r2SCAN+rVV10 run on clean InP(001)-2×4 with mixed dimers, neutral C atom on P's site, 2.77 nm² cell (remark: this method missed its lab check; a carrier lies partly on the slab's underside) finished: segregation energy from the seventh atomic layer to the third atomic layer (negative if favourable) = -0.15 eV, segregation energy from the seventh atomic layer to the fifth atomic layer (negative if favourable) = -0.18 eV